First-principles data

Calculations on Mg2Rh4AlSi [P4/mmm] with DFT (r2SCAN) yield an absorptive part of the interband relative permittivity at 0.5 eV of 19, an absorptive part of the interband relative permittivity at 0.75 eV of 18, an absorptive part of the interband relative permittivity at 1 eV of 22, an absorptive part of the interband relative permittivity at 1.25 eV of 24, an absorptive part of the interband relative permittivity at 1.5 eV of 24 and an absorptive part of the interband relative permittivity at 2 eV of 18.
Calculations on monoclinic Mo8Nb2Hf [C2/m] with DFT (r2SCAN) yield an absorptive part of the interband relative permittivity at 3 eV of 22 and an absorptive part of the interband relative permittivity at 5 eV of 18.